| Compound | Symmetry | Case | Theory | Remark | Result |
|---|---|---|---|---|---|
| HCOOH* dissociation to COOH* and H* on the Ru(0001) surface at a Cp precoverage of 1.9 nm⁻² | - | in-plane cell area 1.59 nm² | harmonic transition-state theory on r²SCAN+rVV10//rev-vdW-DF2 | the same calculation in rev-vdW-DF2 missed its lab check on clean surfaces' barriers | lg(k<sub>fwd</sub>/s⁻¹) at 200 °C 13.0; lg(k<sub>fwd</sub>/s⁻¹) at 300 °C 13.1; lg(k<sub>fwd</sub>/s⁻¹) at 400 °C 13.1; log10 of the reverse rate constant in s⁻¹ at 300 °C, per site at unit coverages 3.6 |
| interstitial H near the interface of HfO2/SiO2 on Si(001) | - | 0.5 Å into the amorphous SiO2 from interface 4, the lower (001) face of Si against SiO2, bonded to 1 O at charge +1, bonded to 1 Si at charge -1 | HSE06 hybrid DFT | one site in one model; one charge is only metastable; its rebonding leaves an atom further out short of a bond; its depth differs with its charge; this method missed its lab check | E<sub>t</sub> − E<sub>v</sub> (+1/0), Si 1.22 eV; E<sub>CBM</sub>(Si) − ε(+1/0) -0.09 eV; E<sub>t</sub> − E<sub>v</sub> (+1/0), a-HfO<sub>2</sub> 4.43 eV; energy from the +1/0 transition level up to the amorphous HfO<sub>2</sub> CBM 1.12 eV; E<sub>t</sub> − E<sub>v</sub> (+1/0), a-SiO<sub>2</sub> 5.00 eV; energy from the +1/0 transition level up to the amorphous SiO<sub>2</sub> CBM 2.47 eV |
| a-InGaO (In:Ga = 1:1) | - | In atom (bonded to 6 O; 3.44 Å from the defect) at an O vacancy holding one H (charge +1; as H on metal; the missing O was bonded to 2 In and 2 Ga; nearest metals Ga at 1.6 Å, In at 2.2 Å, In at 2.3 Å, Ga at 2.6 Å and Ga at 3.6 Å) | HSE06 on r²SCAN geometries | such values missed their lab check, which had only other elements; a learned potential made the glass; the sign means little, as η is near 1 | C_Q(¹¹⁵In) 248 MHz |
| monoclinic HfO<sub>2</sub> | No. 14 | Ca atom occupying a Hf lattice site next to a Sn atom occupying a Hf lattice site, charge -2, atom: Sn with 6 O at 1.97 to 2.15 Å, part of the defect | PBEsol ΔSCF on r²SCAN geometries | such values missed their lab check, which had only other elements | Sn 3d core-level shift with respect to Sn_Hf in the 0 charge state -0.49 eV |
| single Au adatom at an A step (with a square microfacet) of Rh(111) | - | - | transition-state theory on r²SCAN+rVV10 with PBEsol's prefactor | this method missed its lab check on barriers; the slab's magnetism may be an artefact | single-path rate of terrace migration by hopping at 25 °C 6.1e+09 s⁻¹; single-path rate of terrace migration by hopping at 100 °C 1.7e+10 s⁻¹ |
| clean TiN(100) | - | In atom (bonded to 3 Cl) of intact adsorbed InCl3, 0.86 nm⁻² coverage | r²SCAN ΔSCF on r²SCAN+rVV10 geometries | not checked against measurements; partly dissociated, with a bond stretched by over 18% | indium 3d5/2 chemical shift (initial-state part, relative to indium bonded to 3 Cl in InCl<sub>3</sub> vapour, after adding the work function of the surface without adsorbates) -3.59 eV |
| reaction HI* → H* + I* on Mo(110) precovered with 2.3 (Cp) per nm² | - | in-plane cell area 1.75 nm² | rev-vdW-DF2 | this method missed its lab check on clean surfaces' barriers; the saddle is mainly another motion than the bond's breaking | reaction barrier measured from the adsorbed reactant 0.05 eV; reverse reaction barrier with respect to separately adsorbed products 2.59 eV |
| Q³ α-cristobalite SiO<sub>2</sub>(101) surface (4.9 SiOH nm⁻²) | - | band of the Si-O stretch of OH bonded to Hf and Si (one mode per cell) at the reacting site after the step O-HfCl3* + O → O-HfOCl2* + Cl (earlier: HfCl4 binds at O-H and loses Cl as HCl), in-plane cell area of 1.6 nm² | rev-vdW-DF2 | such values missed their lab check in r2SCAN+rVV10; the product may have lower forms | vibrational frequency in the harmonic approximation 775 cm⁻¹ |
| Ti<sub>2</sub>AlN | No. 194 | B interstitial migration | r²SCAN+rVV10 on rescaled r²SCAN geometries | not checked against measurements | migration energy for three-dimensional diffusion excluding zero-point energy 5.12 eV; energy barrier to diffusion in 3D with zero-point vibrational energy from r2SCAN 5.16 eV |
| Si3N4 | P31c | α-Si3N4-type structure, in shear on (11-20) along [0001], other stresses relaxed | r2SCAN meta-GGA | the indices depend on the axes' setting, which may be turned 180° about c from the usual one; on a coarse k-mesh that may miss the band edges | energy gap E<sub>g</sub> at the strain of maximum r2SCAN stress 3.27 eV |
| bare Ta(110) slab | - | C atom (bonded to H and 2 C, and to 3 Ta of the surface; one of 2 alike) of intact adsorbed HfCp(NMe2)3, 0.81 nm⁻² coverage | r²SCAN+rVV10 | partly dissociated, with a bond stretched by over 18% | bond length d(C-H) 1.10 Å; minimum C–C bond length 1.49 Å; largest bond length d(C–C) 1.55 Å; d<sub>min</sub>(C_ads–Ta_surf) 2.34 Å; distance from C to the farthest surface Ta atom bonded to it 2.63 Å; vertical distance above the highest heavy atom of the adsorbate-free surface 1.8 Å |
| ordered Hf<sub>0.5</sub>Zr<sub>0.5</sub>O<sub>2</sub> | No. 7 | Mg atom occupying a Hf lattice site next to a vacant O site, at an O site coordinated by 2 Hf and 1 Zr (mean distance 2.11 Å), magnetic moment 0 μB in charge state 0 and 1 μB in charge state -1 | r2SCAN meta-GGA | the host also self-traps holes; such barriers missed their lab check, and real ones can be far lower | hole capture barrier E<sub>b</sub> (classical, CCD, initial charge state q = -1) 1.63 eV; Marcus barrier height for hole trapping at the defect with charge -1 1.63 eV |
| bare Au(111) | - | ordered monolayer of the phosphonic acid C12H11O3P (R-PO(OH)2 → RPO3H* + ½ H2, R = biphenyl-4-yl), 3.43 molecules per nm², 1 per cell | rev-vdW-DF2 | without the herringbone reconstruction | average number of bonds to the surface 2 per molecule; average O(molecule)–Au(surface) bond distance 2.27 Å |
| clean rutile TiO<sub>2</sub>(110) | - | ordered monolayer of the phosphonic acid C11H25O4P (R-PO(OH)2 → RPO3H* + H*, R = 11-hydroxyundecyl, H* on a surface anion), 3.49 × 10¹⁴ molecules/cm², 2 per cell | rev-vdW-DF2 | this kind of calculation missed its lab check; sensitive to the slab's thickness; protons moved, so the layer isn't quite the equation's product | monolayer thickness (top atom of the uncoated surface to top atom of the molecules, excluding H) 11.1 Å |
| LaCl<sub>3</sub>(10-10) surface | - | reaction La(OiPr)3* → La vacancy + La(OiPr)3(g) at a top La atom (originally bonded to 8 Cl), surface area of 1.96 nm² per cell | rev-vdW-DF2//r²SCAN+rVV10 | not checked against measurements | ΔE<sub>des</sub> of the etch product 4.61 eV |
| unsupported 3-cation-layer slab model of the (10-10) surface of α-Ga<sub>2</sub>O<sub>3</sub> (corundum, R-3c) | - | indices defined for lattice constants 5.0, 5.0, 13.4 Å, nothing adsorbed | LDA on r²SCAN+rVV10 geometries | not checked against measurements | relative energy of the source crystal with respect to bulk monoclinic β (C2/m) -6.1 meV per cation |
| Pd<sub>2</sub>Si | No. 189 | Ni diffusion by exchange with a vacancy, Pd-site species + V_Pd pair, chemical-potential range cut off by elemental precipitation or spontaneous vacancies, stability against other compounds not imposed | r2SCAN meta-GGA | this method missed its lab check; diffusion in real samples may be far faster | activation energy for diffusion including vacancy formation in the palladium-rich limit 2.66 eV; activation energy for diffusion including vacancy formation in the silicon-rich limit 1.62 eV |
| gas-phase EI fragmentation pathway ZrF<sub>4</sub>(CO) + e⁻ → [ZrF<sub>4</sub>]⁺ + CO + 2e⁻ | - | - | CCSD(T)//ωB97X-D3(BJ) | not checked against measurements | E<sub>th</sub> (thermochemical, 0 K) 14.41 eV |
| gaseous PH(NEt2)2 | - | name: bis(diethylamino)phosphine | binary-encounter-Bethe (BEB) theory on G0W0 levels//ωB97X-D3(BJ) | not checked against measurements | total cross section for ionization by electron impact at 10 eV 0.712 Å²; total cross section for ionization by electron impact at 12 eV 1.74 Å²; total cross section for ionization by electron impact at 15 eV 4.94 Å²; total cross section for ionization by electron impact at 20 eV 12.3 Å²; total cross section for ionization by electron impact at 30 eV 22.9 Å²; total cross section for ionization by electron impact at 50 eV 31.4 Å² |
| bare W(110) slab | - | C atom (bonded to N and 2 C, and to W of the surface; C-N 1.41 Å, C-C 1.42 to 1.45 Å, C-surface W 2.20 Å) of intact adsorbed benzotriazole, 0.88 nm⁻² coverage | r²SCAN+rVV10 | - | vertical distance above the highest heavy atom of the adsorbate-free surface 2.1 Å |
| amorphous In-Ga-Zn oxide (In:Ga:Zn = 2:3:1) | - | O atom (neighbours Ga at 1.80 Å (which has 5 O), In at 2.04 Å (6 O), Zn at 2.13 Å (6 O)), defect-free, quenched sample 1, 1 eV broadening, energy scale calibrated to ZnO's measured peak | r²SCAN with a full core hole | such values missed their lab check; a learned potential made the glass | rising-edge energy at 0.25 Mb in the O K-edge absorption spectrum 531.82 eV; intensity-weighted mean energy of the O K-edge absorption (528–548 eV) 538.76 eV; O K-edge NEXAFS peak position (1st of 4) 534.6 eV; O K-edge absorption peak energy (2nd of 4 peaks) 538.8 eV; position of the 3rd of 4 oxygen K-edge X-ray absorption peaks 540.4 eV; O K-edge XAS peak position (4th of 4 peaks) 545.3 eV |
| CaTiO<sub>3</sub>–CaHfO<sub>3</sub> perovskite superlattice with (111) orientation | - | P21/c symmetry, 3/1 cation layers per period, zero-stress geometry, a ≤ b ≤ c in pseudocubic notation, single-domain state at constant strain and 0 K | r²SCAN+rVV10 with PBEsol's Born charges and ε∞ | this method missed its lab check; r2SCAN+rVV10 overestimates undoped CaTiO3's permittivity | out-of-plane dielectric constant between fields of ±1 MV/cm 86.5; P(1 MV/cm) − P(0) normal to the layers 7.57 μC cm⁻²; stored energy density U at 1 MV/cm along the stacking direction 3.70 J/cm³ |
| restructured, hydroxylated h-La<sub>2</sub>O<sub>3</sub>(0001) surface bearing OH, after OH-to-Br exchange at 5.0 sites per nm² | - | surface area of 1.20 nm² per cell | r²SCAN+rVV10 | a rebuilt layer, which a real surface needn't reach | number of broken back bonds per cell 2 |
| gas-phase reaction Ru(cymene) + Si(OH)(NH2)3 → RuH(OSi(NH2)3)(cymene) | - | second reactant: a molecular model of a silanol on nitride; surface modeled: silicon nitride; cymene: p-cymene | ωB97X-D3(BJ) | the new group bends back onto the metal, which a surface may not allow | net atomic charge of Ru in the product from Hirshfeld population analysis 0.35 e |
| a-InGaO (In:Ga = 3:1) | - | O atom (bonded to 3 In and 1 Ga; 2.85 Å from the defect) at an O vacancy holding one H (charge -1; as H on metal; the missing O was bonded to 3 In and 1 Ga; nearest metals Ga at 1.7 Å, In at 1.9 Å, In at 2.4 Å, In at 2.5 Å and In at 3.6 Å) | LAK on r²SCAN geometries | such values missed their lab check; a learned potential made the glass; it may ionize in a larger cell; metals trap two of the electrons, and in HSE06 such forms are almost never as stable as charge +1; the sign means little, as η is near 1 | ¹⁷O quadrupole coupling constant (C_Q) -2.46 MHz |
| Al8SbAs7 | F-43m | interstitial C, an ordered alloy | r2SCAN meta-GGA | the spin is unsure; a lower state may be missing | μ_C in the PAW sphere at defect charge state q = -1 0.06 μ_B |
| BN | F-43m | cleavage on the (100) plane, cut between atomic planes 0.90 Å apart, with B outermost on one side and N on the other | r²SCAN+rVV10 on r²SCAN geometries | not checked against measurements | maximum traction under rigid separation (estimated at the r2SCAN peak-traction opening) 188.6 GPa |
| gas-phase dissociative ionization e⁻ + SiCl2(NMe2) → SiCl2 + NMe2⁺ (rearranged) + 2 e⁻ | - | - | r²SCAN-D4//ωB97X-D3(BJ) | not checked against measurements | E<sub>th</sub> (thermochemical, 0 K) 8.32 eV |
| bixbyite In<sub>2</sub>O<sub>3</sub> | No. 206 | Mn atom occupying an In lattice site, In site of C2 symmetry, q = +2, 2 unpaired e⁻, no free-carrier scattering, n<sub>d</sub> = 1×10²⁰ cm⁻³ | HSE06 (partly with r²SCAN force constants) + T-matrix and Boltzmann transport | the same calculation in r2SCAN missed its lab check on dopants that give free carriers; the defect's scattering is probably a little low; leaves out scattering by the defect's spin or reorientation | average phonon-defect scattering rate at 0.5 THz due to force-constant changes only 0.062 ns⁻¹; average phonon-defect scattering rate at 1 THz due to force-constant changes only 1.0 ns⁻¹; average phonon-defect scattering rate at 1.5 THz due to force-constant changes only 5.8 ns⁻¹; average phonon-defect scattering rate at 2 THz due to force-constant changes only 28 ns⁻¹; average phonon-defect scattering rate at 3 THz due to force-constant changes only 140 ns⁻¹; average phonon-defect scattering rate at 4 THz due to force-constant changes only 110 ns⁻¹ |
| amorphous In-Zn oxide (In:Zn = 5:1) | - | H atom (neighbours Zn at 1.62 Å (which has 3 O), In at 1.90 Å (5 O); nearest O at 2.72 and 2.77 Å) at an O vacancy holding one H (charge +1; as H on metal; the missing O was bonded to 2 In and 1 Zn; nearest metals Zn at 1.9 Å, In at 2.2 Å, In at 2.6 Å, Zn at 2.7 Å and In at 3.3 Å) | r2SCAN meta-GGA | such values missed their lab check, which had only other elements; a learned potential made the glass; includes a lasting rearrangement of the glass | ²H QCC (C_Q) 0.068 MHz; electric-field-gradient (EFG) asymmetry η 0.36 |
| second transition state for Si–N bond breaking in aqueous silicon nitride etching by H2O with the aid of NH<sub>3</sub> (cluster model Si(NH<sub>2</sub>)<sub>2</sub>F-N(SiH<sub>3</sub>)<sub>2</sub>) | - | 3 further explicit waters, etchant at 1 mol/L, associative path; at this point: H transfer | B3LYP-D4/C-PCM | - | length of the Si–N bond to the leaving group 1.769 Å; imaginary-mode frequency ν<sub>i</sub> (magnitude) 651 cm⁻¹ |
| baddeleyite (ZrO<sub>2</sub>) | - | Al atom occupying a Zr lattice site next to a Si atom occupying a Zr lattice site, charge 0, spin 1/2, about C1 symmetry, nucleus: O with 1 O at 2.12 Å and 3 Zr at 2.16 to 2.22 Å, with the most spin | r²SCAN on HSE06 geometries | a lower, rearranged state exists; in a test radical the isotropic part was over 25% off the all-electron value | isotropic ¹⁷O HFCC -107 MHz; electron–nuclear dipolar coupling constant T for ¹⁷O (A∥ = A<sub>iso</sub> + 2T) -86.7 MHz |